DFT results

the reaction Al(CH2CHCH2)(C2H5)2* → Al(CH2CHCH2)(C2H5)* + C2H5* on Al-terminated Ni2Al3(10-11) | RPBE//rev-vdW-DF2 (remark: this method puts whole depositions too far uphill) | reaction energy E_rxn, non-interacting separate adsorbates -0.66 eV
a-InGaZnO (In:Ga:Zn = 1:4:1), Ga atom (bonded to 5 O; 3.84 Å from the defect) at an O vacancy holding one H (charge +1; as H on metal; the missing O was bonded to 1 In, 2 Ga and 1 Zn; nearest metals Ga at 1.8 Å, In at 2.3 Å, Ga at 2.8 Å, Zn at 2.9 Å and Zn at 3.2 Å) | r2SCAN (remark: not checked against measurements; a learned potential made the glass; without the cell's charged background, about 0.2 eV higher per unit of positive charge; with the core hole its sign may differ) | initial-state contribution to the Ga 1s binding energy shift from the average over Ga atoms in the defect-free film 0.24 eV | defect-induced initial-state shift in the Ga 1s binding energy of the same atom 0.21 eV
Ti2CN (I41/amd), Re migration by the interstitial mechanism, an ordered alloy | r2SCAN (remark: not checked against measurements) | migration energy along [100] 1.13 eV | 3D migration barrier 1.44 eV | highest saddle-point energy along the Re diffusion path relative to bulk Re 11.32 eV
Ge dangling bond bonded to two Si atoms and one Ge atom near the interface between SiO2 and fully relaxed Si0.25Ge0.75(001), 1.4 Å into the Si0.25Ge0.75 from interface 1, total charge 0, reaction: Ge• + HCl → Ge-Cl + H | r2SCAN (remark: one path at one site in one model; the released atom ends up bonded, not free; not checked against measurements) | forward reaction barrier 0.89 eV | backward barrier 1.08 eV | ΔE = E_final − E_initial -0.19 eV
net deposition reaction 5TiI4(g) + 23SiH3N(CH3)2(g) = Ti5Si3(s) + 23CH3NCH2(g) + 20SiH3I(g) + 16H2(g) | r2SCAN+rVV10//rev-vdW-DF2 (remark: this method missed its lab check, putting depositions too far uphill) | reaction energy (electronic) 40.40 eV | ΔrG at 200 °C, pi = 1 bar for every gas 15.82 eV | ΔrG at 300 °C, pi = 1 bar for every gas 11.64 eV | ΔrG at 400 °C, pi = 1 bar for every gas 7.43 eV
HfO2(-111) (monoclinic, hydroxylated, 2.3 terminal OH + 2.3 bridging OH + 2.3 H2O per nm²), N atom (in C6H18N3Zr; bonded to 2 C and Zr, and to Hf of the surface) of the adsorbed product of the step O-H* + Zr(NMe2)4 → O-Zr(NMe2)3* + HNMe2, coverage 0.76 × 10¹⁴ cm⁻² | HSE06 ΔSCF on r2SCAN+rVV10 geometries (remark: not checked against measurements; the product may have lower forms) | binding-energy shift of the N 1s photoelectron peak relative to the N site bonded to 2 C and Zr in the gas-phase TDMAZ precursor 0.30 eV
cubic diamond (carbon), aluminum-beryllium pair (Al_C–Be_C), charge +1, spin 1, about C3v symmetry, nucleus: Be with 6 C at 1.66 to 1.85 Å and 1 Al at 1.94 Å, part of the defect, 3.46 Å from the atom with the most spin | PBEsol on HSE06 geometries | isotropic hyperfine coupling constant for ⁹Be 0.58 MHz | axial component b of the beryllium-9 hyperfine tensor (A∥ = A_iso + 2b) 0.10 MHz | ⁹Be nuclear quadrupolar coupling constant CQ 1.12 MHz | local spin population from Voronoi analysis 0.021 electrons
a-InGaZnO (In:Ga:Zn = 2:1:2), Ga atom (neighbours O at 1.85, 1.85 and 1.86 Å; H at 1.61 Å; nearest metal In at 3.03 Å; 1.61 Å from the defect) at an O vacancy holding one H (charge +1; as H on metal; the missing O was bonded to 2 Ga and 1 Zn; nearest metals Ga at 1.7 Å, Zn at 2.1 Å, Ga at 2.8 Å, Zn at 2.9 Å and In at 3.4 Å) | HSE06 ΔSCF on r2SCAN geometries (remark: not checked against measurements; a learned potential made the glass; includes a lasting rearrangement of the glass; without the cell's charged background, about 0.2 eV higher per unit of positive charge) | core-electron binding energy shift ΔCEBE of Ga 2p from the Ga mean in the defect-free film 0.51 eV
zinc blende SiGe (F-43m), nickel dopant on a silicon site, an ordered alloy, charge +1, spin 1/2, about C3v symmetry, nucleus: Ni with 4 Ge at 2.31 to 2.35 Å, part of the defect and with the most spin | PBEsol on HSE06 geometries (remark: sensitive to the k-mesh) | local spin population from Voronoi analysis 0.301 electrons
SiN(C(CH3)(NCH3))(CH3)_ad → Me-amd_ad + Si_ad at the cobalt (0001) surface, Me-amd: N,N'-dimethylacetamidinate | rev-vdW-DF2 (remark: this method missed its lab check) | forward activation barrier from the adsorbed reactant 0.22 eV
Cu (Fm-3m), Zn-H pair (Zn on Cu's site and interstitial H), 108-site supercell | r2SCAN (remark: not checked against measurements) | binding energy (most stable structure identified, positive for attraction and negative for repulsion) 0.006 eV
the reactant complex of the gas-phase oxidative addition NbHCp2 + SiH2Cl2 → NbH2(SiHCl2)Cp2, triplet | ωB97M-V//ωB97X-D3(BJ) (remark: not checked against measurements) | 298 K enthalpy referenced to the isolated reactants -20.5 kJ mol⁻¹
2H-MoS2 (P63/mmc) with Se on 2.08% of the S sites (7.7×10²⁰ cm⁻³), bulk layered crystal, periodic array of neutral dopants, at the undoped r2SCAN+rVV10 lattice, no spin-orbit coupling | r2SCAN on r2SCAN+rVV10 geometries (remark: the same calculation in HSE06 missed its lab check) | theoretical ΔEg on doping (host-like band edges) -0.009 eV
Ta_Co substitutional defect at the Σ11 (113) symmetric [1-10]-tilt grain boundary in fluorite CoSi2, 1 solute atom per 0.94 nm² | r2SCAN (remark: not checked against measurements; the host has moments that may be an artifact; the fracture surfaces are metastable) | free-surface segregation energy from its most stable form, off the lattice sites beside an empty Co site, in bulk CoSi2 (negative if bound) (solute at its most stable site on either fracture surface) -2.43 eV
diamond cubic Si (Fd-3m), Bi on Si's site next to interstitial Cl, net spin 0 μB at charge +2 and 1 μB at charge +1 | HISS + one-dimensional multiphonon theory with HSE06 coupling (remark: one charge is never the lowest (negative U); the pair isn't bound at some charges; from an extrapolated curve; such values missed their lab check badly, and real capture can be far faster) | σp(T = 300 K) for direct multiphonon capture of a hole at a defect of charge +1 1.4e-19 cm²
antipolar orthorhombic (Pbca) ZrO2 co-doped with 6.25 cat.% Sr and 12.5 cat.% Ta, zero pressure, one Zr26Ta4Sr2O64 SQS | r2SCAN (remark: not checked against measurements) | shortest edge length of the pseudo-cubic unit cell 5.059 Å | second-longest pseudocubic lattice parameter 5.113 Å | longest pseudocubic lattice parameter 5.280 Å
MFM capacitor of wurtzite-structure Al0.67Sc0.33N (0001) on Pt(111) and under W(110), with the electrodes shorted, 8 cation planes thick, ordered alloy with zigzag chains of the rarer cation, fcc Pt and bcc W strained to fit the film, abrupt single-domain model, at the bottom electrode | TASK on r2SCAN+rVV10 geometries (remark: the same calculation in r2SCAN+rVV10 missed its lab check; an electrode reconstructed; includes any change in the interface's bonding) | Φn(P away from electrode) − Φn(P toward electrode) -0.43 eV
CH2CCHC adsorbed on Ir(111) already carrying 3.9 N adatoms per square nanometre, 1.03 nm² surface supercell | rev-vdW-DF2 (remark: this method missed its lab check on clean surfaces) | formation energy ΔEf with respect to gaseous CH4 and H2 4.38 eV | change in adsorption energy relative to the clean surface (positive = weaker binding) 0.82 eV
amorphous oxide of In and Zn in the atomic ratio 2:1, O atom (bonded to 4 In; 3.50 Å from the defect) at interstitial H (charge -1; as H on metal; nearest metals Zn at 1.7 Å, In at 1.9 Å, Zn at 2.8 Å, Zn at 3.0 Å and Zn at 3.4 Å) | r2SCAN (remark: not checked against measurements; a learned potential made the glass; usually not the lowest form at this charge; includes a lasting rearrangement of the glass; without the cell's charged background, about 0.2 eV higher per unit of positive charge; with the core hole its sign may differ) | initial-state contribution to the O 1s binding energy shift from the average over O atoms in the defect-free film 0.35 eV | defect-induced initial-state shift in the O 1s binding energy of the same atom -0.22 eV
amorphous oxide of Ga and Zn in the atomic ratio 1:2, O atom (bonded to 1 Ga and 3 Zn; 3.69 Å from the defect) at an O vacancy holding one H (charge +1; as H on metal; the missing O was bonded to 1 Ga and 2 Zn; nearest metals Ga at 1.7 Å, Zn at 1.9 Å, Zn at 3.3 Å, Zn at 3.3 Å and Ga at 3.3 Å) | r2SCAN (remark: not checked against measurements; a learned potential made the glass; without the cell's charged background, about 0.2 eV higher per unit of positive charge; with the core hole its sign may differ) | initial-state contribution to the O 1s binding energy shift from the average over O atoms in the defect-free film -0.07 eV | defect-induced initial-state shift in the O 1s binding energy of the same atom -0.06 eV
glassy Sc2O3, one He atom, at one cell's bottleneck, in a ring of 3 Sc and 3 O atoms, centred 1.82 Å from the nearest atom of the undisturbed glass, closest contact He to Sc 1.92 Å | r2SCAN on r2SCAN+rVV10 geometries (remark: not checked against measurements; a learned potential made the glass) | activation energy of permeability (peak of the lowest-barrier path across the glass, gas-phase reference) 1.74 eV | ETS − E_min for diffusion (TS: highest point of the easiest path through the glass, min: lowest-energy site) 1.44 eV
β-Si3N4(0001) with 6.0 NH2 and 6.0 NH per nm², etch step (*N)SiF3 + HCl(g) + H2O(g) → *NH + H2O(g) + SiClF3(g) (HCl breaking the last Si-N back bond, with H2O as the proton's relay; once the site has reacted with 2 HF; the site also has a dative bond), 1.50 nm² cell | rev-vdW-DF2//r2SCAN+rVV10 (remark: r2SCAN+rVV10 missed its lab check on barriers; a higher saddle may lie on the way; other bonds change too; the reference surface relaxed to a lower form; the saddle covers only a later part of the step) | reaction barrier with respect to the adsorbed reactant 1.31 eV | ΔETS (relative to the separated reactants) -0.28 eV | effective activation energy Ea,eff (largest uphill climb from any state to a later one, desorption included) 1.52 eV
a shorted capacitor of tetragonal (P42/nmc) Hf0.5Zr0.5O2 (100) between N-ended TiN(111) electrodes, 8 cation planes thick, ordered alloy, clamped to the polar phase's lattice, pseudocubic indices, fourfold axis in the plane along the polar phase's long axis, rock-salt TiN strained to fit the film, abrupt single-domain model, at the wider of its two interfaces | r2SCAN+rVV10 (remark: not checked against measurements; the film didn't stay uniform, so its phase and any polarization are only the starting ones; an electrode reconstructed; the film reconstructed here) | area-normalised count of contacts from film hafnium to electrode titanium 10.1 per nm² | minimum Hf(film)–Ti(electrode) interatomic distance d_min 2.97 Å | mean contact distance between the film's hafnium and the electrode's titanium atoms 3.45 Å | area-normalised count of contacts from film zirconium to electrode titanium 3.8 per nm² | minimum Zr(film)–Ti(electrode) interatomic distance d_min 3.51 Å | mean contact distance between the film's zirconium and the electrode's titanium atoms 3.53 Å
amorphous Ga-Zn oxide (Ga:Zn = 1:5), O atom (bonded to 1 Ga and 3 Zn at 1.88 to 2.07 Å), defect-free, quenched sample 5 | r2SCAN with semicore states (remark: such values missed their lab check; a learned potential made the glass) | ¹⁷O NMR quadrupolar coupling parameter C_Q -2.66 MHz